First-principles data

## Ti3B8O6N8 in P-1
DFT-r2SCAN results
net magnetic moment μ: 0.00 μ_B/atom

## PrNdF6 in P321
DFT-r2SCAN results
remark: 4f moments left out
net magnetic moment μ: 0.00 μ_B/atom

## Al4Cu4TeS7 in Pm
SCAN results
net magnetic moment μ: 0.00 μ_B/atom

## CsNaHf2Ta32Bi4 in P4mm
r2SCAN+rVV10 results
net magnetic moment μ: 0.00 μ_B/atom

## T′-lanthanum cuprate
DFT-r2SCAN results
net magnetic moment μ: 0.00 μ_B/atom

## Mo8WRb8Sb6TeO48 in C2
DFT-r2SCAN results
net magnetic moment μ: 0.00 μ_B/atom

## InAu2La2 in P4/mbm
r2SCAN+rVV10 results
net magnetic moment μ: 0.00 μ_B/atom

## Cu3ZnGa2Si5AsP12 in I-4
DFT-r2SCAN results
net magnetic moment μ: 0.00 μ_B/atom

## Ru4SrCsAs4 in Cmmm
DFT-r2SCAN results
net magnetic moment μ: 0.00 μ_B/atom

## Th3GaIn2CsTe3 in C2/m
r2SCAN+rVV10 results
net magnetic moment μ: 0.00 μ_B/atom

## Zn7CdMg2Te2O16 in C2221
DFT-HSE06 results
net magnetic moment μ: 0.00 μ_B/atom

## ScK3Br6 in C2/c
r2SCAN+rVV10 results
net magnetic moment μ: 0.00 μ_B/atom

## Li2MgSiTe2Se2 in Pc
r2SCAN+rVV10 results
net magnetic moment μ: 0.00 μ_B/atom

## BiKTeO6 in P312
DFT-r2SCAN results
net magnetic moment μ: 0.00 μ_B/atom

## Pd8CuAg5Hg2 in I4/mmm
DFT-r2SCAN results
net magnetic moment μ: 0.00 μ_B/atom

## AlGaFeSe4 in P3m1
DFT-r2SCAN results
net magnetic moment μ: 0.00 μ_B/atom